rVV10 run on ReSSe [P-6m2, no. 187] (remark: doubtful: it includes the strain energy of another functional's geometry) finished: formation energy = -0.14 eV per atom
PET-OMAD-S (machine-learned potential) run on SnPbSTe [R3m] finished: formation energy = -0.18 eV per atom
r²SCAN run on BaSnO3 (barium metastannate) [Imma, no. 74], started as Pnma (remark: doubtful: it includes the strain energy of another functional's geometry) finished: formation energy = -2.50 eV per atom
GGA-PBEsol run on In2AlSbAs2 [P3m1] finished: formation energy = -0.17 eV per atom
PBE+U run on CoF5Ga [Cmcm, no. 63] finished: formation energy = -2.64 eV per atom
GGA-PBEsol run on Na3Fe3PdO8 [R-3m] (remark: not the ground state; doubtful: the cells may be in different spin or electronic states, so their differences needn't come from the stated change) finished: formation energy = -1.24 eV per atom
r²SCAN run on GeO7Sc2Si [Cm, no. 8] finished: formation energy = -3.10 eV per atom
GGA-PBEsol run on KSnPBr2 [P-6m2] finished: formation energy = -0.70 eV per atom
PET-OMat-S (machine-learned potential) run on C2Mg2MnNi4Rh [I4/mmm, no. 139] (remark: not the ground state) finished: formation energy = -0.17 eV per atom
PET-OMat-S (machine-learned potential) run on GeSiVZr [Pmm2, no. 25] finished: formation energy = -0.40 eV per atom
optB88-vdW run on BaO6SrZr2 [Pmm2, no. 25] (remark: doubtful: it includes the strain energy of another functional's geometry) finished: formation energy = -3.64 eV per atom
r²SCAN run on WMoS3Te [P21/m] (remark: doubtful: it includes the strain energy of another functional's geometry) finished: formation energy = -0.74 eV per atom